First-principles data

| Formula | Symmetry | Functional | D(E) averaged from about 0.4 eV below to about 0.4 eV above EF [states/eV per atom] |
|---|---|---|---|
| intermetallic Sr₂Ga₃ | #63 | v2-sregTM | 0.583 |